Calculated properties

Compound  Space group  System  Theory  Remark  Result
Cu2SiTe3  Cc, no. 9  hydrogen interstitial  the study of a defect in HSE06 (with r2SCAN's lattice and size correction)  -  formation energy of interstitial H⁺ at the valence band maximum (HSE06, relative to H2 gas) 1.60 eV
AlSiTa  Fdd2, no. 43  (110) facet  r²SCAN  -  surface energy γ 2.08 J/m²
C2Re3Tc  P-3m1, no. 164  -  r²SCAN  -  net spin moment 0.00 μB/atom
Ga3Li3N4  R3m, no. 160  -  HSE  -  cell volume per atom 10.0 Å³/atom
strontium orthostannate  Pbam, no. 55  (111) facet  r²SCAN  -  surface energy γ 0.80 J/m²
H3Lu6O12Y  P-6, no. 174  -  r²SCAN  -  net spin moment 0.00 μB/atom
Bi2S2Se  P21/m, no. 11  -  r2SCAN+D4  -  calculated density 6.39 g/cm³; E_compound − E_competing phases 27 meV/atom
KGe3As3  C2/m  -  HSE  -  calculated bandgap 1.44 eV
Ga10GeRu12Ta3  Amm2, no. 38  (001) facet  the study of adsorption in HSE06 (starting from r2SCAN's structures)  -  HSE06-calculated hydrogen adsorption energy ΔE_H -0.50 eV; adsorption energy E_ads of CO calculated with the HSE06 hybrid functional -0.53 eV; HSE06 adsorption energy difference E_ads(H) − E_ads(CO) 0.02 eV
Li2N9Sc3Ti4  C2/m, no. 12  ion: Cu, by: interstitial, directions: 1  HSE06 (on a learned potential's structures, which DFT didn't relax again where its forces were small, with any size correction from that potential's own relaxations, and in HSE06's lattice)  here with no correction for the supercell's size  lowest barrier to long-range interstitial Cu migration with the HSE06 hybrid functional 3.08 eV
LaNb3O9  Pnma, no. 62  (100) facet  r²SCAN  -  surface energy γ 1.08 J/m²
Y16ZnSi11  P-4  -  r²SCAN  -  shear modulus G 43 GPa; Young's modulus 108 GPa